crystal	space group	method	calculated band gap E_g [eV]
C6Cl4O2	P21/c	SCAN0	3.43